Simulation summary

Within SevenNet-l3i5+D3(BJ) (machine-learned potential), the magnesium zinc oxide MgZn2O3 in Imm2 is found to have an E_f of -1.86 eV/atom. Within MACE-MPA-0 (machine-learned potential), a sheet of ordered GeTe0.75S0.25 is found to have an enthalpy of mixing from the two-dimensional end members GeS and GeTe of the same structure type of 10.71 meV atom⁻¹. Within PBEsol, neutral Ga_In in scandium indium gallium oxide ScInGa2O6 in R3 (40-site supercell) is found to have an average nearest-neighbor outward relaxation at the defect site of -0.112 Å and a largest displacement of a host atom of 0.153 Å. A (11-20) slab of ordered Ga0.5Al0.5N in P3m1 (thickness t = 9.5 Å) was studied in HSE06@PBE, where its calculated min. direct gap equals 3.470 eV.